Relaxed structures from a DFT study of interstitial C near the interface of SiO2 on the polar faces of 4H-SiC (model 3)

They can include metastable forms and reference structures, such as a clean host or a free molecule. Learned potentials proposed many of the starting structures, and made any amorphous part.

A periodic cell (C92H8O62Si119), relaxed in r2SCAN:
281
Lattice="11.0972 0 0 -0.4268 11.089 0 -0.2774 0.1456 26.3739" pbc="T T T"
C 4.148 4.444 0.522
C 3.27 7.461 0.545
C 7.14 3.735 0.644
C 0.036 0.034 0.738
C 8.034 0.764 0.66
C 5.033 1.486 0.683
C 1.958 2.16 0.739
C 10.13 2.991 0.715
C 1.147 5.197 0.691
C 6.298 6.686 0.737
C 5.505 9.619 0.663
C 9.269 5.941 0.75
C 0.32 8.158 0.753
C 8.503 8.962 0.81
C 2.412 10.386 0.83
Si 3.724 2.719 1.199
Si 2.893 5.686 1.157
Si 9.771 1.245 1.265
Si 6.738 2.001 1.29
Si 0.726 3.481 1.318
Si 8.846 4.219 1.304
Si 5.854 4.949 1.266
Si -0.136 6.436 1.297
Si 8.011 7.183 1.322
Si 4.998 7.917 1.282
Si 2.02 8.629 1.341
Si 4.185 10.851 1.279
Si 10.224 9.428 1.395
Si 7.168 10.163 1.36
Si 1.623 0.519 1.613
C 2.957 5.648 3.021
C 3.733 2.723 3.136
C 9.73 1.265 3.192
C 6.727 1.995 3.184
C 0.751 3.491 3.217
C 8.856 4.217 3.199
C 5.875 4.946 3.159
C -0.154 6.445 3.18
C 7.99 7.203 3.208
C 4.993 7.921 3.186
C 2.015 8.594 3.236
C 7.157 10.148 3.234
C 4.155 10.844 3.201
C 10.166 9.415 3.279
C 1.611 0.513 3.405
Si 1.614 6.777 3.635
Si 6.288 0.275 3.841
Si 8.438 2.497 3.824
Si 5.443 3.231 3.798
Si 2.48 3.976 3.785
Si 10.566 4.737 3.844
Si 7.58 5.456 3.817
Si 4.605 6.182 3.784
Si 6.699 8.421 3.837
Si 3.343 1.019 3.873
Si 0.313 1.784 3.897
Si 9.691 7.694 3.856
Si 3.701 9.117 3.867
Si 0.763 9.844 3.949
Si 8.87 10.648 3.867
C 1.922 6.485 5.355
C 6.286 0.291 5.74
C 8.436 2.519 5.728
C 5.461 3.24 5.708
C 2.517 3.943 5.707
C 10.566 4.788 5.748
C 7.609 5.47 5.72
C 4.736 6.186 5.696
C 9.545 7.764 5.746
C 6.658 8.454 5.734
C 3.33 1.024 5.767
C 0.316 1.833 5.78
C 3.686 9.148 5.785
C 0.721 9.96 5.833
C 8.846 10.677 5.762
C 1.2 7.334 6.106
Si 6.729 2.016 6.347
Si 5.938 4.954 6.344
Si 3.121 5.61 6.332
Si 1.596 0.602 6.409
Si 9.712 1.307 6.381
Si 3.772 2.736 6.365
Si 0.777 3.567 6.369
Si 8.871 4.246 6.352
Si 10.73 6.545 6.424
Si 7.909 7.222 6.364
Si 4.989 7.929 6.373
Si 10.098 9.444 6.412
Si 7.139 10.158 6.37
Si 4.165 10.883 6.392
Si 2.012 8.85 6.601
C 6.722 2.03 8.234
C 8.867 4.263 8.241
C 5.87 4.991 8.237
C 2.891 5.759 8.222
C 1.6 0.59 8.312
C 9.714 1.302 8.261
C 3.738 2.786 8.252
C 0.763 3.546 8.262
C -0.14 6.508 8.31
C 7.984 7.218 8.257
C 4.998 7.948 8.267
C 10.128 9.443 8.309
C 7.147 10.156 8.262
C 4.158 10.913 8.281
C 2.035 8.764 8.437
Si 7.156 3.761 8.845
Si 10.983 0.084 8.941
Si 8.007 0.798 8.869
Si 5.008 1.555 8.884
Si 2.037 2.317 8.922
Si 10.147 3.028 8.876
Si 4.155 4.507 8.886
Si 1.172 5.276 8.88
Si 9.262 5.994 8.909
Si 6.291 6.725 8.881
Si 3.302 7.47 8.938
Si 8.426 8.932 8.929
Si 5.437 9.675 8.897
Si 0.307 8.233 8.983
Si 2.461 10.472 8.992
C 7.997 0.79 10.744
C 7.156 3.773 10.71
C 4.992 1.559 10.77
C 2.038 2.32 10.834
C 10.144 3.018 10.758
C 4.138 4.514 10.782
C 1.17 5.276 10.798
C 9.299 6.004 10.789
C 6.304 6.735 10.76
C 3.29 7.456 10.848
C 8.443 8.925 10.846
C 5.432 9.672 10.785
C 10.978 0.089 10.855
C 0.32 8.239 10.893
C 2.452 10.457 10.867
Si 6.718 2.042 11.3
Si 8.871 4.265 11.325
Si 5.867 5.005 11.318
Si 9.661 1.317 11.437
Si 0.734 3.549 11.414
Si 5.013 7.941 11.409
Si 7.145 10.16 11.403
Si 4.171 10.922 11.423
Si 1.596 0.598 11.467
Si 3.754 2.805 11.476
Si 2.862 5.727 11.481
Si -0.097 6.503 11.474
Si 8.009 7.182 11.455
Si 2.041 8.729 11.512
Si 10.136 9.464 11.535
C 6.71 2.023 13.11
C 8.898 4.278 13.147
C 5.848 5.011 13.135
C 1.596 0.623 13.346
C 0.702 3.549 13.298
C 5.02 7.909 13.282
C 7.133 10.137 13.279
C 4.189 10.912 13.303
C 9.605 1.326 13.365
C 2.857 5.702 13.443
C -0.07 6.512 13.395
C 8.018 7.137 13.382
C 2.074 8.751 13.447
C 3.785 2.81 13.46
C 10.146 9.488 13.495
Si 6.32 0.361 13.796
Si 3.354 1.054 13.936
Si 0.23 1.827 13.858
Si 8.277 2.68 13.877
Si 5.641 3.327 13.905
Si 10.506 4.785 13.897
Si 7.529 5.291 13.897
Si 4.625 6.165 13.875
Si 6.732 8.38 13.864
Si 1.644 7.021 14.047
Si 9.709 7.709 14.031
Si 3.848 9.189 13.985
Si 8.772 10.687 14.015
Si 2.38 3.942 14.054
Si 0.797 10.022 14.084
C 7.157 3.756 15.125
O 6.446 0.582 15.412
O 0.076 1.899 15.471
O 10.203 4.845 15.527
O 4.845 5.966 15.486
H 9.699 7.673 15.515
O 6.695 8.278 15.49
O 3.416 0.875 15.559
O 4.217 9.169 15.618
O 8.454 10.695 15.65
O 2.041 3.66 15.689
O 1.774 7.212 15.685
O 1.002 10.269 15.729
H 7.162 3.752 16.21
Si 1.006 2.67 16.538
Si 5.539 8.769 16.516
Si 7.109 11.122 16.472
Si 2.392 0.19 16.608
Si 10.503 4.9 17.112
Si 4.707 6.064 17.084
Si 1.863 6.764 17.237
O 6.293 9.974 17.301
O 1.696 1.466 17.354
O 7.924 1.22 17.476
O -0.006 3.449 17.532
O 0.581 5.889 17.51
O 3.174 5.876 17.503
O 5.199 7.553 17.526
O 5.523 4.88 17.798
O 2.722 10.537 17.81
O 9.308 5.512 18.022
O 1.829 7.865 18.42
Si 7.619 1.685 18.971
O 7.061 3.2 19.014
Si 5.737 4.11 19.201
Si 9.626 6.272 19.448
O 10.505 7.654 19.429
Si 2.594 10.524 19.423
O 4.486 3.163 19.599
O 6.544 0.697 19.692
Si 0.909 8.223 19.719
O 9.013 1.621 19.793
O 1.167 9.832 19.844
O 3.852 9.61 19.903
O 8.182 6.669 20.034
O 3.086 0.93 20.054
O 5.973 5.22 20.349
O 10.431 5.158 20.33
O 5.896 7.874 20.526
Si 3.864 2.179 20.738
Si 6.774 6.547 20.805
Si 4.787 8.938 21.039
O 1.355 7.615 21.162
Si 6.289 0.611 21.305
Si 9.066 1.693 21.401
O 5.039 1.56 21.67
O 2.918 3.051 21.704
O 9.43 3.19 21.847
Si 10.371 4.498 21.804
O 5.583 10.169 21.752
O 10.134 0.649 22.005
O 7.615 1.237 21.991
O 3.813 8.135 22.037
O 2.812 5.698 22.062
Si 2.473 7.27 22.281
O 0.708 4.149 22.431
O 7.105 6.364 22.385
Si 2.312 4.25 22.588
O 9.667 5.596 22.736
O 8.739 9.618 23.25
Si 8.278 5.981 23.42
Si 9.506 11.037 23.44
O 2.014 7.583 23.84
O -0.122 10.991 24.108
O 2.748 4.157 24.158
O 8.666 7.259 24.312
Si 8.056 8.722 24.415
O 9.04 0.814 24.463
O 5.341 4.162 24.528
O 7.849 4.851 24.467
O 6.45 8.591 24.51
O 7.133 2.392 24.646
O 4.084 6.394 24.717
O 3.962 9.102 24.661
O 5.971 11.075 24.654
Si 3.96 4.8 25.045
Si 3.174 7.718 25.021
Si 7.6 0.964 25.183
Si 6.792 3.855 25.161
Si 5.386 9.652 25.18
Si 0.821 0.376 25.555
O 1.351 1.953 25.691
O 8.532 9.426 25.784
O 1.752 10.541 25.778
H 4.77 1.598 25.958
H 9.887 3.159 25.991
H 0.786 5.311 25.967
H 8.987 6.088 26.037
H 6.033 6.841 26.015
H 0.039 8.343 26.029

A periodic cell (C92H8O62Si119), relaxed in r2SCAN:
281
Lattice="11.0972 0 0 -0.4268 11.089 0 -0.2774 0.1456 26.3739" pbc="T T T"
C 7.113 3.736 0.637
C 4.116 4.457 0.552
C 3.255 7.462 0.553
C 0.024 0.033 0.736
C 8.019 0.768 0.657
C 5.011 1.495 0.685
C 1.944 2.159 0.745
C 10.116 2.991 0.711
C 1.138 5.191 0.677
C 9.227 5.933 0.696
C 6.277 6.688 0.733
C 0.308 8.16 0.724
C 5.491 9.624 0.664
C 8.489 8.962 0.804
C 2.399 10.386 0.828
Si 3.703 2.726 1.216
Si 2.865 5.703 1.194
Si -0.174 6.426 1.22
Si 9.759 1.245 1.261
Si 6.72 2.004 1.287
Si 0.714 3.479 1.316
Si 8.821 4.216 1.284
Si 5.833 4.953 1.27
Si 7.993 7.18 1.308
Si 4.985 7.922 1.283
Si 2.005 8.63 1.336
Si 4.171 10.858 1.276
Si 10.214 9.425 1.385
Si 7.157 10.166 1.356
Si 1.609 0.515 1.617
C 2.91 5.686 3.092
C -0.216 6.419 3.073
C 9.723 1.262 3.188
C 6.712 1.997 3.179
C 3.712 2.738 3.152
C 0.743 3.486 3.215
C 8.828 4.209 3.179
C 5.851 4.952 3.16
C 7.975 7.2 3.196
C 4.986 7.927 3.186
C 2.007 8.594 3.23
C 7.153 10.149 3.23
C 4.146 10.856 3.194
C 10.164 9.407 3.27
C 1.603 0.503 3.411
Si 1.512 6.798 3.619
Si 6.284 0.278 3.837
Si 8.424 2.49 3.816
Si 5.429 3.235 3.801
Si 2.459 3.999 3.811
Si 10.537 4.722 3.805
Si 7.565 5.455 3.809
Si 4.591 6.194 3.797
Si 9.685 7.678 3.826
Si 6.697 8.422 3.832
Si 3.332 1.028 3.876
Si 0.309 1.777 3.896
Si 3.702 9.131 3.857
Si 8.871 10.64 3.861
Si 0.763 9.825 3.951
C 1.139 6.709 5.343
C 6.306 0.3 5.736
C 8.432 2.502 5.721
C 5.457 3.244 5.709
C 2.502 4.032 5.728
C 10.529 4.719 5.716
C 7.609 5.465 5.714
C 4.739 6.192 5.694
C 9.578 7.744 5.733
C 6.686 8.451 5.729
C 3.328 1.048 5.769
C 0.332 1.808 5.779
C 3.749 9.204 5.766
C 0.761 9.882 5.843
C 8.87 10.663 5.757
C 2.132 7.11 6.156
Si 6.731 2.018 6.346
Si 8.855 4.224 6.344
Si 5.939 4.955 6.339
Si 10.763 6.486 6.333
Si 1.608 0.567 6.411
Si 9.72 1.297 6.376
Si 3.758 2.772 6.367
Si 0.773 3.557 6.366
Si 3.142 5.666 6.425
Si 7.935 7.216 6.359
Si 5.014 7.942 6.364
Si 10.12 9.418 6.409
Si 7.157 10.157 6.365
Si 4.187 10.92 6.389
Si 2.106 8.835 6.612
C 6.735 2.032 8.234
C 8.884 4.261 8.232
C 5.885 4.987 8.237
C -0.084 6.516 8.228
C 8.005 7.216 8.248
C 1.613 0.583 8.312
C 9.726 1.298 8.256
C 3.75 2.784 8.256
C 0.773 3.542 8.259
C 2.933 5.726 8.31
C 5.012 7.946 8.262
C 10.143 9.438 8.304
C 7.161 10.154 8.257
C 4.173 10.916 8.279
C 2.06 8.767 8.446
Si 7.175 3.763 8.844
Si 10.996 0.078 8.937
Si 8.019 0.796 8.865
Si 5.022 1.554 8.885
Si 2.049 2.313 8.921
Si 10.161 3.023 8.87
Si 4.186 4.486 8.921
Si 1.195 5.268 8.881
Si 9.304 6 8.873
Si 6.311 6.72 8.876
Si 8.443 8.93 8.922
Si 5.451 9.674 8.893
Si 3.324 7.464 8.961
Si 0.331 8.231 8.96
Si 2.477 10.473 8.997
C 8.014 0.787 10.741
C 7.176 3.772 10.708
C 5.01 1.557 10.771
C 2.055 2.318 10.835
C 10.162 3.013 10.753
C 4.165 4.502 10.807
C 1.185 5.272 10.798
C 9.329 6.005 10.761
C 6.324 6.731 10.757
C 8.461 8.924 10.839
C 5.449 9.67 10.782
C -0.102 0.086 10.851
C 3.312 7.455 10.861
C 0.341 8.233 10.879
C 2.471 10.457 10.87
Si 6.737 2.041 11.298
Si 8.894 4.267 11.313
Si 5.891 5.002 11.326
Si 9.678 1.314 11.432
Si 0.75 3.546 11.412
Si 8.033 7.178 11.441
Si 5.036 7.939 11.412
Si 7.163 10.157 11.398
Si 4.19 10.919 11.424
Si 1.613 0.596 11.467
Si 3.773 2.797 11.488
Si 2.881 5.721 11.485
Si -0.076 6.501 11.468
Si 2.059 8.727 11.512
Si 10.155 9.459 11.525
C 6.73 2.021 13.109
C 8.918 4.28 13.136
C 5.871 5.011 13.142
C 1.613 0.621 13.347
C 0.72 3.546 13.296
C 5.041 7.906 13.284
C 7.152 10.134 13.275
C 4.207 10.909 13.303
C 9.624 1.325 13.359
C 2.874 5.699 13.445
C -0.051 6.511 13.389
C 8.041 7.134 13.371
C 2.091 8.749 13.448
C 3.804 2.805 13.469
C 10.164 9.486 13.488
Si 6.338 0.358 13.793
Si 3.372 1.049 13.941
Si 0.247 1.825 13.855
Si 8.298 2.68 13.87
Si 5.663 3.325 13.909
Si 10.525 4.785 13.891
Si 7.552 5.291 13.894
Si 4.642 6.163 13.875
Si 6.754 8.375 13.859
Si 1.66 7.019 14.046
Si 9.728 7.708 14.024
Si 3.867 9.185 13.986
Si 8.79 10.686 14.009
Si 2.397 3.939 14.056
Si 0.813 10.02 14.082
C 7.185 3.754 15.123
O 6.459 0.576 15.409
O 0.087 1.899 15.467
O 10.221 4.848 15.521
O 4.853 5.961 15.487
H 9.716 7.673 15.507
O 6.72 8.269 15.486
O 3.429 0.864 15.563
O 4.238 9.16 15.619
O 8.472 10.698 15.645
O 2.052 3.66 15.69
O 1.779 7.21 15.685
O 1.009 10.268 15.729
H 7.195 3.748 16.209
Si 1.014 2.671 16.537
Si 5.564 8.759 16.512
Si 7.124 11.118 16.468
Si 2.397 0.188 16.609
Si 10.512 4.9 17.107
Si 4.716 6.059 17.085
Si 1.867 6.768 17.239
O 6.316 9.964 17.296
O 1.703 1.467 17.352
O 7.924 1.219 17.474
O -0.001 3.448 17.528
O 0.591 5.885 17.513
O 3.182 5.888 17.508
O 5.225 7.543 17.523
O 5.517 4.863 17.793
O 2.719 10.537 17.817
O 9.311 5.512 18.01
O 1.825 7.869 18.422
Si 7.61 1.675 18.97
O 7.049 3.189 19.021
Si 5.726 4.101 19.201
Si 9.616 6.273 19.438
O 10.498 7.652 19.426
Si 2.577 10.529 19.429
O 4.472 3.162 19.608
O 6.534 0.686 19.689
Si 0.9 8.225 19.718
O 9.004 1.607 19.791
O 1.149 9.836 19.842
O 3.829 9.613 19.916
O 8.166 6.674 20.007
O 3.066 0.935 20.063
O 5.962 5.221 20.34
O 10.409 5.16 20.331
O 5.876 7.877 20.501
Si 3.851 2.178 20.749
Si 6.759 6.555 20.782
Si 4.773 8.934 21.039
O 1.348 7.62 21.163
Si 6.279 0.601 21.302
Si 9.055 1.685 21.398
O 5.03 1.551 21.67
O 2.914 3.048 21.726
O 9.408 3.185 21.838
Si 10.348 4.492 21.801
O 5.574 10.16 21.753
O 10.129 0.651 22.006
O 7.606 1.224 21.989
O 3.809 8.122 22.04
O 2.791 5.693 22.069
Si 2.462 7.268 22.284
O 0.687 4.141 22.422
O 7.089 6.387 22.361
Si 2.289 4.249 22.598
O 9.638 5.578 22.742
O 8.725 9.625 23.245
Si 8.247 5.987 23.405
Si 9.495 11.04 23.441
O 2.003 7.582 23.843
O -0.133 10.993 24.109
O 2.699 4.169 24.177
O 8.652 7.264 24.291
O 7.773 4.873 24.448
Si 8.044 8.726 24.409
O 9.029 0.817 24.463
O 6.438 8.596 24.512
O 7.127 2.399 24.638
O 5.281 4.121 24.55
O 4.068 6.386 24.727
O 3.95 9.097 24.667
O 5.956 11.079 24.653
Si 3.16 7.713 25.027
Si 3.917 4.798 25.067
Si 7.586 0.969 25.179
Si 6.751 3.853 25.156
Si 5.373 9.655 25.181
Si 0.812 0.376 25.555
O 1.347 1.951 25.695
O 8.524 9.425 25.779
O 1.742 10.541 25.775
H 4.739 1.618 25.96
H 9.882 3.155 25.986
H 0.837 5.277 25.952
H 8.888 6.063 25.987
H 6.008 6.84 26.012
H 0.044 8.382 26.003

A periodic cell (C92H8O62Si119, charge +1, net moment 1 μB), relaxed in r2SCAN:
281
Lattice="11.0972 0 0 -0.4268 11.089 0 -0.2774 0.1456 26.3739" pbc="T T T"
C 4.155 4.454 0.521
C 3.28 7.467 0.539
C 7.147 3.744 0.644
C 0.043 0.041 0.732
C 8.04 0.771 0.656
C 5.041 1.497 0.674
C 1.964 2.17 0.729
C 10.134 2.997 0.711
C 1.154 5.201 0.681
C 6.309 6.693 0.736
C 0.329 8.165 0.746
C 5.511 9.628 0.657
C 9.28 5.949 0.754
C 8.509 8.969 0.803
C 2.422 10.402 0.818
Si 2.898 5.691 1.141
Si 3.73 2.728 1.185
Si 9.775 1.249 1.256
Si 6.747 2.009 1.282
Si 0.73 3.486 1.306
Si 8.851 4.225 1.297
Si 5.861 4.956 1.259
Si -0.122 6.44 1.286
Si 8.022 7.191 1.317
Si 5.009 7.926 1.271
Si 2.032 8.646 1.311
Si 4.196 10.863 1.265
Si 10.228 9.437 1.383
Si 7.174 10.17 1.351
Si 1.628 0.53 1.6
C 2.951 5.655 3.022
C 3.738 2.731 3.129
C 9.733 1.268 3.188
C 6.733 2.004 3.18
C 0.752 3.494 3.212
C 8.863 4.226 3.2
C 5.877 4.954 3.158
C -0.116 6.448 3.185
C 8.008 7.206 3.208
C 5.002 7.927 3.181
C 2.032 8.633 3.219
C 7.163 10.152 3.229
C 4.166 10.86 3.191
C 10.173 9.418 3.272
C 1.616 0.527 3.395
Si 1.652 6.839 3.573
Si 6.298 0.284 3.835
Si 8.442 2.5 3.821
Si 5.446 3.237 3.793
Si 2.48 3.969 3.77
Si 10.569 4.738 3.838
Si 7.583 5.462 3.813
Si 4.608 6.188 3.774
Si 9.711 7.694 3.849
Si 6.713 8.425 3.832
Si 3.348 1.028 3.864
Si 0.312 1.787 3.89
Si 3.723 9.14 3.851
Si 0.764 9.87 3.928
Si 8.874 10.65 3.861
C 1.933 6.59 5.344
C 6.291 0.294 5.735
C 8.435 2.518 5.726
C 5.453 3.245 5.704
C 2.493 3.947 5.7
C 7.596 5.473 5.719
C 4.676 6.192 5.695
C 6.674 8.444 5.732
C 3.327 1.03 5.761
C 0.31 1.825 5.776
C 10.571 4.781 5.753
C 9.606 7.745 5.751
C 3.696 9.162 5.771
C 0.718 9.964 5.815
C 8.848 10.668 5.759
C 1.216 7.325 6.156
Si 6.726 2.018 6.348
Si 5.915 4.958 6.344
Si 1.596 0.609 6.408
Si 9.706 1.301 6.384
Si 3.766 2.738 6.365
Si 0.762 3.546 6.382
Si 8.86 4.24 6.357
Si 3.081 5.577 6.365
Si 7.931 7.216 6.367
Si 4.991 7.933 6.375
Si 10.102 9.447 6.42
Si 7.14 10.156 6.372
Si 4.172 10.897 6.39
Si 10.728 6.495 6.497
Si 2.026 8.904 6.58
C 6.716 2.027 8.232
C 3.729 2.783 8.249
C 8.86 4.259 8.243
C 5.859 4.991 8.233
C 2.871 5.75 8.232
C 1.596 0.581 8.307
C 9.708 1.295 8.26
C 0.754 3.535 8.269
C -0.145 6.491 8.349
C 7.987 7.213 8.257
C 4.994 7.944 8.262
C 10.127 9.436 8.31
C 7.144 10.151 8.26
C 4.154 10.908 8.275
C 2.028 8.747 8.412
Si 7.146 3.757 8.848
Si 10.977 0.079 8.947
Si 8 0.793 8.873
Si 5.003 1.551 8.886
Si 2.032 2.307 8.931
Si 10.137 3.017 8.885
Si 4.15 4.498 8.897
Si 1.163 5.254 8.915
Si 9.247 5.982 8.933
Si 6.288 6.722 8.883
Si 3.3 7.464 8.942
Si 8.423 8.928 8.936
Si 5.434 9.671 8.899
Si 0.3 8.229 8.997
Si 2.458 10.465 8.988
C 7.991 0.784 10.744
C 7.148 3.767 10.709
C 4.984 1.553 10.767
C 2.032 2.311 10.836
C 10.136 3.011 10.763
C 4.131 4.508 10.784
C 1.164 5.264 10.814
C 9.29 5.996 10.801
C 6.299 6.73 10.759
C 3.283 7.449 10.845
C 8.439 8.919 10.848
C 5.427 9.665 10.782
C 10.971 0.082 10.855
C 0.316 8.232 10.898
C 2.445 10.444 10.859
Si 6.711 2.036 11.303
Si 8.862 4.255 11.336
Si 5.861 5 11.324
Si 9.653 1.31 11.445
Si 0.726 3.537 11.427
Si 5.008 7.936 11.413
Si 7.139 10.154 11.408
Si 4.165 10.915 11.424
Si 1.589 0.588 11.471
Si 3.748 2.797 11.484
Si 2.858 5.72 11.493
Si -0.103 6.495 11.489
Si 8.001 7.177 11.467
Si 2.036 8.721 11.52
Si 10.13 9.459 11.544
C 6.703 2.017 13.111
C 5.842 5.005 13.137
C 8.89 4.27 13.153
C 1.59 0.615 13.346
C 0.695 3.54 13.304
C 5.013 7.903 13.282
C 7.126 10.13 13.279
C 4.182 10.906 13.299
C 9.599 1.319 13.369
C 2.852 5.696 13.446
C -0.076 6.505 13.402
C 8.011 7.131 13.388
C 2.068 8.744 13.446
C 3.779 2.803 13.459
C 10.14 9.481 13.498
Si 6.313 0.354 13.798
Si 3.348 1.047 13.939
Si 0.223 1.818 13.866
Si 8.269 2.672 13.884
Si 5.634 3.32 13.909
Si 10.499 4.777 13.907
Si 7.521 5.283 13.904
Si 4.619 6.159 13.883
Si 6.724 8.374 13.871
Si 9.702 7.703 14.04
Si 3.842 9.183 13.988
Si 8.764 10.68 14.021
Si 2.374 3.934 14.06
Si 1.64 7.016 14.054
Si 0.792 10.016 14.09
C 7.147 3.748 15.129
O 6.44 0.577 15.411
O 0.072 1.891 15.476
O 10.19 4.835 15.531
O 4.845 5.959 15.49
H 9.692 7.669 15.522
O 6.684 8.274 15.494
O 3.411 0.868 15.559
O 4.21 9.168 15.616
O 2.036 3.652 15.69
O 1.777 7.213 15.686
O 1 10.264 15.73
O 8.445 10.687 15.651
H 7.151 3.744 16.214
Si 1.001 2.664 16.546
Si 5.529 8.767 16.522
Si 7.101 11.118 16.477
Si 2.39 0.184 16.613
Si 10.495 4.895 17.118
Si 4.701 6.059 17.091
Si 1.86 6.76 17.241
O 6.283 9.972 17.303
O 1.693 1.46 17.356
O 7.919 1.22 17.473
O -0.008 3.446 17.535
O 0.572 5.892 17.497
O 3.165 5.863 17.498
O 5.183 7.551 17.527
O 5.522 4.883 17.806
O 2.724 10.532 17.812
O 9.302 5.508 18.027
O 1.831 7.859 18.423
Si 7.618 1.686 18.97
O 7.059 3.2 19.012
Si 5.737 4.11 19.208
O 10.505 7.654 19.426
Si 2.595 10.523 19.426
Si 9.625 6.273 19.451
O 4.485 3.164 19.606
O 6.547 0.695 19.693
Si 0.907 8.223 19.718
O 9.013 1.625 19.788
O 1.168 9.831 19.844
O 3.853 9.608 19.904
O 8.184 6.67 20.041
O 3.089 0.929 20.057
O 10.434 5.16 20.332
O 5.978 5.216 20.36
O 5.895 7.871 20.525
Si 3.867 2.176 20.743
Si 6.775 6.548 20.808
Si 4.789 8.937 21.039
O 1.352 7.614 21.163
Si 6.293 0.608 21.305
Si 9.067 1.697 21.395
O 5.044 1.558 21.674
O 2.922 3.045 21.714
O 9.427 3.193 21.849
Si 10.373 4.498 21.803
O 5.586 10.166 21.755
O 10.143 0.657 21.997
O 7.622 1.23 21.992
O 3.814 8.135 22.04
O 2.816 5.696 22.063
Si 2.475 7.269 22.273
O 0.708 4.148 22.434
O 7.107 6.376 22.391
Si 2.312 4.249 22.585
O 9.671 5.595 22.741
O 8.746 9.623 23.244
Si 8.284 5.99 23.418
Si 9.514 11.042 23.426
O 2.021 7.578 23.84
O -0.114 10.992 24.099
O 2.747 4.167 24.162
O 8.679 7.265 24.316
Si 8.067 8.727 24.408
O 9.056 0.812 24.465
O 5.343 4.151 24.532
O 7.849 4.873 24.48
O 6.46 8.599 24.513
O 7.157 2.404 24.645
O 4.105 6.399 24.719
O 3.968 9.11 24.66
O 5.977 11.087 24.652
Si 3.966 4.805 25.034
Si 3.186 7.72 25.005
Si 7.612 0.97 25.172
Si 6.8 3.864 25.155
Si 5.395 9.661 25.168
Si 0.825 0.386 25.54
O 1.353 1.964 25.685
O 8.543 9.431 25.781
O 1.76 10.557 25.77
H 4.78 1.612 25.949
H 9.887 3.165 25.986
H 0.793 5.313 25.958
H 9.002 6.098 26.039
H 6.048 6.849 26.014
H 0.04 8.345 26.022
